Calculated properties

Calculations on triclinic As4 Ca4 Hg1 Zn3 [P1, triclinic] with HSE06 yield an energy of mixing from CaZnAs and CaHgAs in the C2/m structure of -8.533 meV/atom.